## monoclinic hafnium oxide, Al_Hf-Ca_Hf associate
HSE results
remark: the host may rearrange around Al_Hf–Ca_Hf(0)
net spin moment (charge 0): 1 μB